r2SCAN+U with the gap of HSE06, with independent particles gives A-site-ordered perovskite SrCu$_{3}$Sn$_{4}$O$_{12}$ an extinction coefficient κ of the film at a wavelength of 365 nm of 0.00 and a film refractive index at 365 nm of 2.28.

r2SCAN, with independent particles gives MnPd$_{6}$Tl (space group I4mm) an extinction coefficient κ of the film at a wavelength of 365 nm of 2.72 and a film refractive index at 365 nm of 1.87.